Calculated properties

At the TASK level, a Si vacancy near the nitrided SiO2/4H-SiC interfaces on both polar faces (6.4 Å into the 4H-SiC from interface 2, the C face, (000-1), of 4H-SiC against nitrided SiO2, at a site bonded to 4 C) (remark: one site in one model; the defect moves or rebonds away from this site; the same calculation in HSE06 missed its lab check) shows an effective U for charge state +1 of 0.82 eV, an effective U for charge state 0 of -0.95 eV and an effective U for charge state -1 of 0.99 eV.